Calculations on MgCuZnCdSe₄ in #82 with LDA (remark: doubtful: it includes the strain energy of another functional's geometry) yield a mixing energy relative to MgCuZn₂Se₄ and MgCuCd₂Se₄ in the I4̄2m structure of -1.078 meV per atom.